Calculated properties

PBEsol gives Ca2MgMoO6 (P21/c) a shear modulus of 81 GPa and a modulus of elasticity of 205 GPa.